First-principles data

At the rVV10 level, C3H20N4S10 in Fmm2, no. 42 (at 1.5 GPa) shows a lowest zone-center optical phonon frequency (negative if imaginary) of 20.24 cm^-1. According to r2SCAN+D3(BJ), InBiSb2S3Te3 in Cm, no. 8 (Cm order with 67% unlike pairs) has a density ρ of 6.003 g/cm3, a mean distance to the closest neighbouring atom of 2.738 angstrom, a cell parameter a of 14.09 angstrom, a lattice parameter b of 8.214 angstrom, a c of 10.98 angstrom and a conventional unit cell angle β of 114.3 degrees. At the DFT-PBEsol level, Sc4AgNi2Li in R-3m, no. 166 shows a K0 of 88 GPa. According to optB86b-vdW, FePd6Au in P4/mmm has a net magnetic moment μ of 0.58 μB/atom. According to DFT-HSE06, CaCu2Ga in R-3m, no. 166 has a lowest zone-center optical phonon frequency (negative if imaginary) of 80.62 cm^-1. At the DFT-r2SCAN level, CsRb2CdF5 in Immm (-2.25% biaxial strain in the (100) plane) shows an elastic strain energy of 6.350 meV per atom and a mean in-plane stress (negative in compression) of -1.988 GPa. At the SG4 level, BaAg2Pd in Cmcm, no. 63 (+0.8% biaxial strain in the (100) plane) shows a volume of 24.1 Å3/atom. According to DFT-PBEsol, Cs6TaNbTe8 in P-43m (remark: without LO-TO splitting) has a highest optical phonon frequency at Γ of 258 cm^-1. At the DFT-PBEsol level, TaNbZn4Tl2 in P4/mmm, no. 123 (-1% biaxial strain in the (110) plane) shows a volume of 16.5 Å3/atom. At the SevenNet-0 (machine-learned potential) level, ordered Sn2.5Si0.5C2 in Cm, no. 8 shows a K0 of 46 GPa. According to EAM (force field), WPt4Ag3 in I4/mmm, no. 139 has a volume of 15.8 Å3/atom. According to DFT-r2SCAN, Ta3Au5 in P4/mmm has a density of states within about 0.2 eV of the Fermi energy of 0.632 states/eV per atom. According to HISS, Cu5Zn4Tl in P4/mmm, no. 123 has a computed VBM–CBM gap of 0.00 eV. At the DFT-r2SCAN level, Li3YAs2 in P-3m1, no. 164 (on the lattice of Li3AcAs2) shows a mean bond length between the Y site and its 14 nearest neighbours of 3.372 angstrom. According to DFT-r2SCAN, ordered Sn0.25Si0.75O2 in Immm, no. 71 (-0.75% uniaxial strain along [100]) has a computed minimum direct band gap of 4.610 eV. At the optB88-vdW level, TaMo3Se7Te in P3m1, no. 156 shows a computed VBM–CBM gap of 0.00 eV. According to r2SCAN+rVV10, Mn3AlB4 in Pmmm, no. 47 has a density of states within about 0.2 eV of the Fermi energy of 0.539 states/eV per atom, a degree of spin polarisation around EF of -51.23 % and a largest local spin magnetic moment μ_spin of 2.457 μ_B. According to DFT-PBEsol, MoWAl2Co4 in Amm2, no. 38 has a volume of 12.2 Å3/atom. According to DFT-r2SCAN, ordered Sn0.1Ge0.1Si0.8 in Imm2, no. 44 has an average electron effective mass of 0.27 m₀. According to rev-vdW-DF2, elemental phosphorus in R-3m, no. 166 has a density of states within about 0.2 eV of the Fermi energy of 0.144 states/eV per atom. At the PET-MAD-S 1.6 (machine-learned potential) level, SrBaSb in I4/mmm, no. 139 (remark: without LO-TO splitting) shows a highest optical phonon frequency at Γ of 126 cm^-1. According to r2SCAN+rVV10, LiNbO3-type magnesium titanium trioxide (+2.25% uniaxial strain along [1-100], other dimensions held) has a computed minimum direct band gap of 4.090 eV. When unstrained MgTiO3 (geikielite, R-3) is measured, the band gap is 3.7 eV. At the DFT-PBEsol level, SrCa2Pd9 in R-3m (remark: doubtful: the average over energy may be far from the value at the Fermi level itself, and can even change the other way) shows a density of states within about 0.4 eV of the Fermi energy of 0.640 states/eV per atom. At the r2SCAN-L level, MgLaAgSi2 in I-4m2 shows a volume of 20.4 Å3/atom. According to HSE06+D3, GeH3BCl5NSi in P21/m, no. 11 (at 3 GPa) has a cell parameter a of 7.121 angstrom, a lattice parameter b of 6.519 angstrom, a c of 8.839 angstrom, a density ρ of 2.477 g/cm3, a mean distance to the closest neighbouring atom of 1.675 angstrom and a shortest Si–neighbor distance in the first coordination shell of 1.698 angstrom. According to DFT-HSE06, NiCdF6 in R-3, no. 148 (-2% uniaxial strain along [0001]) has a computed VBM–CBM gap of 3.86 eV. According to BEEF-vdW, Rb2K2HgP2 in R-3m, no. 166 has a directional harmonic mean hole mass ⟨1/mh*⟩⁻¹ of 2.013 m₀, a G_VRH of 7.66 GPa, a Hill-averaged Young's modulus of 19.59 GPa, an elastic stiffness c11 of 26.15 GPa and an elastic stiffness c12 of 9.82 GPa. At the DFT-PBEsol level, BAlPSb in P-4m2, no. 115 shows a formation energy per atom of 0.09 eV/atom. At the DFT-PBEsol level, LaY2Fe9 in R-3m, no. 166 shows a formation energy per atom of -0.01 eV/atom. According to DFT-HSE06, MgCdHg2Se4 in P3m1, no. 156 has a computed minimum direct band gap of 0.573 eV. At the DFT-r2SCAN level, Fe3GaCd2 in P4/mmm (remark: doubtful: the cells may differ in a second way, such as a distortion that only some of them made, so their differences needn't come from the stated change) shows a largest local spin magnetic moment μ_spin of 3.007 μ_B and an orbital magnetic moment of the most magnetic element of 0.052 μ_B. According to SevenNet-l3i5 (machine-learned potential), Ta3CrAl2C2 in P3m1, no. 156 has an elastic stiffness c44 of 75.48 GPa, a Poisson's ratio νH in the Hill approximation of 0.327, a vL (polycrystal) of 5.241 km s⁻¹, a vt (polycrystal) of 2.655 km s⁻¹ and a Debye temperature derived from elastic moduli of 369.6 K.